{"formula": "TaAlO4", "sg": "Cmmm", "case": "(100)-plane biaxial strain: +1%", "xc": "PBEsol", "calculated Eg (direct) [eV]": 1.885}